When a copper-on-carbon substitution (CuC) in 4H-SiC (4H phase, Cu displaced from the quasi-cubic C site on relaxation, +3 charge state, 1×10²⁰ defects per cm³, without phonon-electron scattering) is calculated with PBEsol (partly with r²SCAN force constants) + T-matrix and Boltzmann transport (remark: the same calculation in r2SCAN missed its lab check on dopants that give free carriers; the defect's scattering is probably a little low; may not be converged in the phonon mesh; from a small supercell, whose images affect the defect strongly), the lattice thermal conductivity at 300 K (perpendicular to c) is 138 W/(m K) and the lattice thermal conductivity at 300 K (along c) is 126 W/(m K).